Calculated properties

r2SCAN+rVV10 run on IrRuSrO6 [P312], O_i^0, 27 atoms per supercell (remark: doubtful) finished: net μ_spin per cell = 3 μB, maximum atom-resolved spin moment = 1.474 μB
HSE12 run on RhAsP(100) [P2_1], 16.2 Å slab (remark: doubtful) finished: calculated direct band gap = 0.637 eV
WC run on Pt3SrP [C2/m], Al_Pt (12-fold site), 1 out of 18 finished: average DOS within approximately ±0.4 eV of the Fermi level = 0.401 states/eV per atom
MACE-MPA-0 (machine-learned potential) run on Y2Hf2Ir3 [R-3m] (remark: without LO-TO splitting) finished: highest Γ-point phonon frequency = 168 cm⁻¹
PET-OMAD-S (machine-learned potential) run on Sr8Cd2In2SnSi3 [Fmm2] finished: polycrystalline shear wave velocity = 2.079 km/s, Debye characteristic temperature from elastic data = 217.6 K
LDA run on ordered Bi3Te1.5S2.5 [Cm] finished: calculated Eg = 0.00 eV
PBEsol run on ordered In0.375Ga0.625N [Pm], Va_Ga^0 (site 4 of 5), relative to the pure elements, supercell of 32 atoms finished: defect formation energy = 7.45 eV
PBEsol run on Sn3PtIr2La3 [P-62m] finished: calculated Eg = 0.00 eV
rev-vdW-DF2 run on RhNb [Pmma], Cu_Rh (site 1 of 2), 1 out of 12 (remark: doubtful: it includes the strain energy of another functional's geometry) finished: substitutional energy = 0.99 eV
PBEsol run on BiPr2O2(100) [I4/mmm], 5.9 Å slab (remark: doubtful) finished: average DOS within approximately ±0.2 eV of the Fermi level = 2.507 states/eV per atom
WC run on ZnLi2SiSeSTe2 [P1] finished: E_form = -0.67 eV atom⁻¹
BEEF-vdW run on TiTaWAl [F-43m], Nb substituting for Ti, 1 in 8 finished: substitutional energy = 0.63 eV
PET-OMat-S (machine-learned potential) run on NiPdCo2 [P-6m2] finished: polycrystalline shear modulus in the Voigt-Reuss-Hill approximation = 77.68 GPa, Young's modulus (Voigt–Reuss–Hill average) = 204.2 GPa, c11 = 305.0 GPa, c12 = 140.0 GPa, c13 = 109.5 GPa, c33 = 323.3 GPa
HISS run on ZnHgCdSe3(010) [Cm], 8.4 Å slab finished: calculated direct band gap = 2.341 eV
LDA (VWN) run on Al3Ti [I4/mmm] finished: average DOS within approximately ±0.4 eV of the Fermi level = 0.392 states/eV per atom
PET-OMat-S (machine-learned potential) run on V4TiZrGe4 [P4/m] finished: polycrystalline shear wave velocity = 3.416 km/s, Debye characteristic temperature from elastic data = 454.6 K
PET-OMat-S (machine-learned potential) run on Mo2Ru5 [R-3m] finished: volume per atom = 14.4 Å3/atom
LDA run on Zn3Au2Y2 [C2/m] finished: average DOS within approximately ±0.4 eV of the Fermi level = 0.585 states/eV per atom
HSE06+D3(BJ) run on SnSTe [P2_1/c] finished: optical transition energy (median) = 5.058 eV
HSE06 run on AlInSc [P-6m2], In_Al^0, 36 atoms per supercell finished: average DOS within approximately ±0.4 eV of the Fermi level = 0.353 states/eV per atom
PET-MAD-S 1.6 (machine-learned potential) run on CuAg2Au5 [C2/m], Va_Cu^0, relative to the pure elements, supercell of 32 atoms finished: defect formation energy = 0.46 eV
MS-B86bl run on In5Hf4Sc [P4/mmm] finished: average DOS within approximately ±0.4 eV of the Fermi level = 0.680 states/eV per atom
vdW-DF3-opt1 run on CdHg2SeTe2 [Imm2] (remark: doubtful: it includes the strain energy of another functional's geometry) finished: E_form = -0.20 eV atom⁻¹
PBEsol run on Ir2Y3Mg(101) [P4/mmm], 9.9 Å slab finished: average DOS within approximately ±0.2 eV of the Fermi level = 0.797 states/eV per atom
r²SCAN run on Co2PdNi2 [I4/mmm], (110) surface, 7.2 Å film finished: workfunction = 4.70 eV
HSE06 run on VAgF6 [C2/m], Va_V^0, 32 atoms per supercell (remark: doubtful: the run may have ended in a false, metastable or unconverged electronic or spin state) finished: calculated largest spacing between adjacent energy levels near the Fermi level = 1.224 eV, calculated energy gap between occupied and unoccupied states = 0.355 eV, net μ_spin per cell = 1 μB, maximum atom-resolved spin moment = 0.821 μB
HSEsol run on PtCuSb(110) [F-43m], 6.4 Å slab finished: average DOS within approximately ±0.2 eV of the Fermi level = 0.289 states/eV per atom
PBEsol run on KGdTe4 [P4/nbm], (100) surface, 10.1 Å film finished: VBM depth below vacuum = 4.71 eV
PBEsol run on Cu4Pd7Ti [P-3m1], In_Pd (next to 4 Cu, 7 Pd and 3 Ti), 14.3% In doping finished: average DOS within approximately ±0.4 eV of the Fermi level = 0.548 states/eV per atom
r²SCAN run on Ba2HFBr2 [P-4m2], Se_Br, 1 out of 8 finished: net μ_spin per cell = 0.999 μB, maximum atom-resolved spin moment = 0.447 μB
revPBE0+SOC run on ordered Ta0.875Nb0.125N [C2] (remark: doubtful) finished: calculated largest spacing between adjacent energy levels near the Fermi level = 0.451 eV, calculated energy gap between occupied and unoccupied states = 0.451 eV
PET-OMat-S (machine-learned potential) run on Eu2SeS3 [Imm2] finished: polycrystalline shear wave velocity = 1.923 km/s, Debye characteristic temperature from elastic data = 216.5 K